compound & system & method & remark & Gibbs adsorption energy within the harmonic approximation at 200 °C and 10 Pa [eV] & Gibbs adsorption energy within the harmonic approximation at 300 °C and 10 Pa [eV] & Gibbs adsorption energy within the harmonic approximation at 400 °C and 10 Pa [eV] \\
\hline
SiH4 adsorbed on Ru/Si-terminated CsCl-type RuSi(110) & - & r2SCAN+rVV10//rev-vdW-DF2 & the same calculation in rev-vdW-DF2 missed its lab check on binding energies; some starts fell apart, so it may be short-lived & -0.64 & -0.41 & -0.18 \\
CH3CHCH2 adsorbed on the Mo/N-terminated (001) surface of β-Mo2N & - & r2SCAN+rVV10//rev-vdW-DF2 & the same calculation in rev-vdW-DF2 missed its lab check on binding energies & -0.42 & -0.13 & 0.15 \\
IrF3 adsorbate on Ir(111) & - & RPBE//rev-vdW-DF2 & the same calculation in rev-vdW-DF2 missed its lab check on binding energies & -1.54 & -1.25 & -0.96 \\
Mo(C6H6)2 adsorbed on Si-terminated hexagonal MoSi2(10-11) & - & rev-vdW-DF2 & this method missed its lab check on binding energies & 0.05 & 0.30 & 0.54 \\
Ru(tmm)(CO)3 adsorbed on Ru(10-11) & tmm: trimethylenemethane & optB88-vdW//rev-vdW-DF2 & the same calculation in rev-vdW-DF2 missed its lab check on binding energies & -2.60 & -2.29 & -1.98 \\
CH3CHCH2 adspecies on the Si termination of tetragonal WSi2(112) & - & rev-vdW-DF2 & this method missed its lab check on binding energies & 0.03 & 0.30 & 0.58 \\
SiH3OC(CH3)(CHC(CH3)(O)) adsorbed on Si-terminated MnP-type RhSi(011) (axes b < a < c) & - & rev-vdW-DF2 & this method missed its lab check on binding energies; a lower, chelated state may have been missed & -0.43 & -0.12 & 0.18 \\
c-[CH(SiH3)CHCHCHCH] adsorbed on Mo3Si(110) with Si termination & - & r2SCAN+rVV10//rev-vdW-DF2 & the same calculation in rev-vdW-DF2 missed its lab check on binding energies & -0.70 & -0.39 & -0.08 \\
O2/IrSi(011), Si-terminated, axes b < a < c & - & r2SCAN+rVV10//rev-vdW-DF2 & the same calculation in rev-vdW-DF2 missed its lab check on binding energies; some starts fell apart, so it may be short-lived & -0.96 & -0.71 & -0.47 \\
CH3C(CH2)NH2 adsorbate on Ni-terminated δ-Ni2Si(100) (lattice axes b < a < c) & - & optB88-vdW//rev-vdW-DF2 & the same calculation in rev-vdW-DF2 missed its lab check on binding energies & -0.44 & -0.16 & 0.13 \\
Zn(C2H5)(dmap) adsorbed on Ni(111) & dmap: 1-dimethylamino-2-propoxide & r2SCAN+rVV10//rev-vdW-DF2 & the same calculation in rev-vdW-DF2 missed its lab check on binding energies & -1.34 & -1.04 & -0.74 \\
CF2O adsorbate on Rh(211) & - & rev-vdW-DF2 & this method missed its lab check on binding energies; some starts fell apart, so it may be short-lived & 0.41 & 0.67 & 0.93 \\